Simulation summary

formula	case	method	remark	thermochemical threshold energy at 0 K [eV]
the gas-phase dissociative electron attachment e⁻ + CuCl(PH3) → Cu(PH3) + Cl⁻	-	r2SCAN-D4//ωB97X-D3(BJ)	not checked against measurements	1.47
dissociative electron attachment to gas-phase AlH(NH2) producing AlH⁻ and NH2	-	PBE0-D3(BJ)//ωB97X-D3(BJ)	not checked against measurements	2.80
reaction CoCl(CO)(g) + e⁻ → Co(CO)⁺(g) + Cl(g) + 2e⁻	-	PBE0-D3(BJ)//ωB97X-D3(BJ)	not checked against measurements	11.53
gas-phase dissociative electron attachment e⁻ + SeH(SiMe3) → SeH⁻ + SiMe3	-	CCSD(T)//ωB97X-D3(BJ)	not checked against measurements	1.39
gas-phase ion-pair formation e⁻ + Se(OH)(OEt) → Se(OEt)⁺ + OH⁻ + e⁻	-	CCSD(T)//ωB97X-D3(BJ)	not checked against measurements	9.70
the gas-phase ion-pair formation e⁻ + XeF4 → XeF3⁺ + F⁻ + e⁻	-	ωB97M-V//ωB97X-D3(BJ)	not checked against measurements	9.61
dissociative attachment process e + HfOF → O + HfF⁻ in the gas phase	-	ωB97M-V//ωB97X-D3(BJ)	not checked against measurements	7.06
the gas-phase dissociative electron attachment e⁻ + BH(OMe) → BH⁻ + OCH3	-	CCSD(T)//ωB97X-D3(BJ)	not checked against measurements	4.89
gas-phase DEA reaction RhCl(PF3) + e⁻ → Rh(PF3) + Cl⁻	-	r2SCAN-D4//ωB97X-D3(BJ)	not checked against measurements; a ground state's spin is unsure	-0.18
gas-phase dissociative electron attachment e⁻ + MoCl3(NEt2) → MoCl3 + NEt2⁻	-	ωB97M-V//ωB97X-D3(BJ)	not checked against measurements	2.16
gas-phase dissociative electron attachment e⁻ + 1-C6H12 → CH2CHCH2CH2⁻ + C2H5	parent molecule: 1-hexene	PBE0-D3(BJ)//ωB97X-D3(BJ)	not checked against measurements	3.58
gas-phase dissociative electron attachment e⁻ + Zn(allyl)Cl → ZnCl + allyl⁻	-	r2SCAN-D4//ωB97X-D3(BJ)	not checked against measurements	1.90
reaction CHBrI2(g) + e⁻ → CHI2⁺(g) + Br(g) + 2e⁻	-	CCSD(T)//ωB97X-D3(BJ)	-	10.19
the gas-phase dissociative electron attachment e⁻ + CHF3 → CF3 + H⁻	-	B2GP-PLYP-D3(BJ)//ωB97X-D3(BJ)	not checked against measurements	3.91
electron-impact ion-pair formation from gas-phase SnBr2 giving SnBr⁺ and Br⁻	-	B2GP-PLYP-D3(BJ)//ωB97X-D3(BJ)	not checked against measurements	7.17
dissociative attachment process e + HfCl2(NH3) → Cl + HfCl(NH3)⁻ in the gas phase	-	B2GP-PLYP-D3(BJ)//ωB97X-D3(BJ)	not checked against measurements; a ground state's spin is unsure	4.70